WC gives AuBaMg$_{2}$ (space group R3m, rhombohedral) a density of states within about 0.2 eV of the Fermi level of 0.640 states/eV per atom and a mean Fermi velocity of 4.923 10⁵ m/s.